Simulation summary

Rh diffusion by exchange with a vacancy in ZrN (Fm-3m) (substitutional on the N site, paired with V_N) was studied in r2SCAN (remark: this method missed its lab check), where its diffusion activation energy at constant vacancy concentration equals 3.30 eV.